NaYCrO4 (Pbcm) | PBE+U | cell volume per atom 12.3 Å^3/atom